{"compound": "clean C54-TiSi2(001)", "system": "surface Ti atom (bonded to 7 Si, and to F of the adsorbate; 0.2 Å above the adsorbate-free surface's top heavy atom; one of 2 alike) beside reacted XeF2 (split into Xe (on Ti) and 2 × F (on Ti)), surface coverage 0.64 nm⁻²", "method": "RPBE ΔSCF on r²SCAN+rVV10 geometries", "remark": "its lab check passed, but had no case like this; the thin slab distorts; the surface is metastable, as it has a lower form; other products may be lower", "core-level Ti 2p3/2 binding-energy shift (relative to the substrate's own line) [eV]": 1.06}
{"compound": "bare (100) face of TiN", "system": "surface Ti atom (bonded to 5 N, and to Cl of the adsorbate; level with the adsorbate-free surface's top heavy atom; one of 2 alike) beside intact adsorbed MoO2Cl2, surface coverage 0.86 nm⁻²", "method": "PBEsol ΔSCF on r²SCAN+rVV10 geometries", "remark": "its lab check passed, but had no case like this", "core-level Ti 2p3/2 binding-energy shift (relative to the substrate's own line) [eV]": 0.27}
{"compound": "bare (100) face of MgO", "system": "Ti atom (bonded to 4 N, and to O of the surface) of intact adsorbed Ti(NMe2)4, surface coverage 0.71 nm⁻²", "method": "HSE06 ΔSCF on r²SCAN+rVV10 geometries", "remark": "not checked against measurements; less sure for a transition metal in a compound", "core-level Ti 2p3/2 binding-energy shift (relative to Ti bonded to 4 N in gaseous Ti(NMe2)4) [eV]": 0.16}
{"compound": "OH-terminated anatase TiO2(001) (4.7 terminal OH nm⁻²)", "system": "surface Ti atom (bonded to 5 O, and to O of the adsorbate; 1.5 Å below the adsorbate-free surface's top heavy atom) beside the adsorbed product of the step O-TiCl3* + H2O → O-TiCl2(OH)* + HCl (earlier: TiCl4 binds at O-H and loses Cl as HCl), surface coverage 0.78 nm⁻²", "method": "HSE06 ΔSCF on r²SCAN+rVV10 geometries", "remark": "its lab check passed, but had no case like this; the real surface's full reconstruction is left out; the product may have lower forms; less sure for a transition metal in a compound", "core-level Ti 2p3/2 binding-energy shift (relative to the substrate's own line) [eV]": 0.05}